First-principles data

Crystal, Symmetry, Functional, Largest atomic moment [μB], Magnetisation [T], Size of the spin polarisation at Fermi level [%], Lead of parallel spins over the best other order [meV per magnetic atom]
Sc5CoSn3, P63/mcm, r2SCAN, 1.36, 0.05, 0.00, 39